{"compound": "Sr3RuC4", "space_group": "C2/m", "method": "DFT-HSE06", "remark": "doubtful: it includes the strain energy of another functional's geometry", "formation energy [eV/atom]": -0.03}